Simulation summary

crystal  space group  functional  result
monoclinic La₈Au₂In  No. 12  r²SCAN  field gradient Vzz (Au) 26.6 ×10²¹ V/m²; field gradient's asymmetry (Au) 0.30; quadrupole coupling size (Au) 351 MHz; highest NQR line (Au) 178 MHz; field gradient Vzz (In) -0.83 ×10²¹ V/m²; field gradient's asymmetry (In) 0.37
monoclinic La₆RuAu₂  No. 14  r²SCAN  field gradient Vzz (Au) -12.5 ×10²¹ V/m²; field gradient's asymmetry (Au) 0.99
tetragonal Sr₂Cu₃AuGa₄  No. 115  r²SCAN  field gradient Vzz (Au) 4.69 ×10²¹ V/m²; field gradient's asymmetry (Au) 0.00
Hf2FePt9  P4/mmm  r²SCAN  field gradient Vzz (Hf) -0.56 ×10²¹ V/m²; field gradient's asymmetry (Hf) 0.10; quadrupole coupling size (Hf) 45.4 MHz; highest NQR line (Hf) 9.72 MHz
orthorhombic PtZn₂  No. 63  r²SCAN  field gradient Vzz (Pt) -9.54 ×10²¹ V/m²; field gradient's asymmetry (Pt) 0.52
rhombohedral Ba₃Pd₈Pt  No. 166  r²SCAN  field gradient Vzz (Pt) -26.6 ×10²¹ V/m²; field gradient's asymmetry (Pt) 0.00
Gd2IrAl4Ge2  I4/mmm  r²SCAN  field gradient Vzz (Ir) 11.7 ×10²¹ V/m²; field gradient's asymmetry (Ir) 0.02
orthorhombic YCoIr  No. 74  r²SCAN  field gradient Vzz (Ir) -28.7 ×10²¹ V/m²; field gradient's asymmetry (Ir) 0.32; quadrupole coupling size (Ir) 566 MHz; highest NQR line (Ir) 288 MHz
tetragonal Li₄Ca₅Pt₄  No. 87  r²SCAN  field gradient Vzz (Pt) 5.95 ×10²¹ V/m²; field gradient's asymmetry (Pt) 0.53
orthorhombic W₃IrB₃  No. 63  r²SCAN  field gradient Vzz (Ir) 2.63 ×10²¹ V/m²; field gradient's asymmetry (Ir) 0.76; quadrupole coupling size (Ir) 51.8 MHz; highest NQR line (Ir) 28.3 MHz
K2Hg2Bi  Immm  r2SCAN+rVV10  field gradient Vzz (Hg) 38.7 ×10²¹ V/m²; field gradient's asymmetry (Hg) 0.20
KLiHgBr4  P21/m  r2SCAN+rVV10  field gradient Vzz (Hg) -26.0 ×10²¹ V/m²; field gradient's asymmetry (Hg) 0.94; quadrupole coupling size (Hg) 243 MHz; highest NQR line (Hg) 138 MHz
RhPt2Ag  P4/mmm  r²SCAN  field gradient Vzz (Pt) 2.10 ×10²¹ V/m²; field gradient's asymmetry (Pt) 0.00
monoclinic MnAuTe₄  No. 12  r2SCAN+rVV10  field gradient Vzz (Au) -22.4 ×10²¹ V/m²; field gradient's asymmetry (Au) 0.15
tetragonal Hf₂TiPt₉  No. 123  r²SCAN  field gradient Vzz (Hf) 0.08 ×10²¹ V/m²; quadrupole coupling size (Hf) 6.67 MHz; highest NQR line (Hf) 1.43 MHz
rhombohedral Rb₄HgF₆  No. 167  r²SCAN  field gradient Vzz (Hg) -0.047 ×10²¹ V/m²; field gradient's asymmetry (Hg) 0.00; quadrupole coupling size (Hg) 0.443 MHz; highest NQR line (Hg) 0.222 MHz
tetragonal Zr₃Au₂Zn  No. 123  r²SCAN  field gradient Vzz (Au) -11.1 ×10²¹ V/m²; field gradient's asymmetry (Au) 0.00; quadrupole coupling size (Au) 147 MHz; highest NQR line (Au) 73.6 MHz
tetragonal MgPd₂Au  No. 123  r²SCAN  field gradient Vzz (Au) -10.2 ×10²¹ V/m²; field gradient's asymmetry (Au) 0.00; quadrupole coupling size (Au) 135 MHz; highest NQR line (Au) 67.7 MHz
rhombohedral Ba₂AgGa  No. 160  r2SCAN+rVV10  field gradient Vzz (Ga) 5.21 ×10²¹ V/m²; field gradient's asymmetry (Ga) 0.00; quadrupole coupling size (Ga) 21.6 MHz; highest NQR line (Ga) 10.8 MHz
LaPdPtSi  P4/nmm  r²SCAN  field gradient Vzz (Pt) -30.0 ×10²¹ V/m²; field gradient's asymmetry (Pt) 0.00
monoclinic CuAu₂Zn₈  No. 12  r²SCAN  field gradient Vzz (Au) 9.05 ×10²¹ V/m²; field gradient's asymmetry (Au) 0.54
orthorhombic Zr₂Cr₃Ir  No. 63  r²SCAN  field gradient Vzz (Ir) -11.6 ×10²¹ V/m²; field gradient's asymmetry (Ir) 0.90
rhombohedral NiPt₂Zn₄  No. 166  r²SCAN  field gradient Vzz (Pt) 4.10 ×10²¹ V/m²; field gradient's asymmetry (Pt) 0.00
Y2AuIn  P4/mmm  r²SCAN  field gradient Vzz (Au) 5.07 ×10²¹ V/m²; field gradient's asymmetry (Au) 0.00; quadrupole coupling size (Au) 67.0 MHz; highest NQR line (Au) 33.5 MHz